Q: What does DFT (LDA) give for the PtSSe-on-SnS2 bilayer, AbC AbC stacked, with the PtSSe layer ordered S-Pt-Se upward (stacking notation starts at the bottom, capitals mark anions, common in-plane lattice imposed on the layers) (remark: not checked against measurements)?
A: The calculated band-gap energy is 0.56 eV.

Task: estimate the HSE06 on r2SCAN+rVV10 geometries result for antipolar orthorhombic (Pbca) ZrO2 with Nd on 6.25% of the cation sites and compensating vacancies on 1.56% of the O sites (clamped to the polar phase's (001) plane at +2% biaxial strain, in its own lowest orientation, one quasi-random Zr30Nd2O63 cell) (remark: not checked against measurements; 4f levels left out).
Answer: calculated band-gap energy (counting any defect levels) 5.01 eV

Q: What does DFT (r2SCAN) give for layered hexagonal GaN alloyed with Cr (25% of the cation sublattice), flat layers imposed (no applied stress, one SQS realization with cell contents Ga36Cr12N48) (remark: the same calculation in HSE06 missed its lab check; an electronic state is unsure)?
A: The calculated band-gap energy (counting any defect levels) is 0.18 eV.

Q: What does HSE06 on r2SCAN+rVV10 geometries give for La:HfO2 in the antipolar Pbca phase, 6.25 cation% La, with compensating V_O on 1.56% of O sites (polar-phase (111) in-plane lattice, ε∥ = -3%, this phase in its lowest-energy epitaxial orientation, single quasirandom Hf30La2O63 supercell) (remark: not checked against measurements)?
A: The calculated band-gap energy (counting any defect levels) is 4.94 eV.